Simulation summary

[r2SCAN] Ca2Pt2As (Immm): E_form = -1.07 eV per atom
[r2SCAN] Ti2NbAuN (P4/mmm): E_form = -0.95 eV per atom
[r2SCAN] Ca3Ni8In4 (P63mc): E_form = -0.27 eV per atom
[r2SCAN] CaMg5Sn2 (Immm): E_form = -0.26 eV per atom
[r2SCAN] orthorhombic Ag2 Cu1 Mg5 (Pbam): E_form = -0.11 eV per atom
[r2SCAN+rVV10] orthorhombic Fe1 Fr2 Te2 (Ibam): E_form = -0.81 eV per atom
[r2SCAN] orthorhombic Au1 Cs3 Sn4 (Pmmn): E_form = -0.43 eV per atom
[r2SCAN] rhombohedral Mg1 Rh4 Zr3 (R-3m): E_form = -0.82 eV per atom
[r2SCAN] CrCoH (Pmma): E_form = 0.08 eV per atom
[r2SCAN] rhombohedral Ag2 Ca4 Rh1 (R-3m): E_form = -0.26 eV per atom
[r2SCAN] FrPuO4 (P4/mmm): E_form = -2.37 eV per atom
[r2SCAN] BaEu6H2Si3B6O26 (P6mm): E_form = -2.92 eV per atom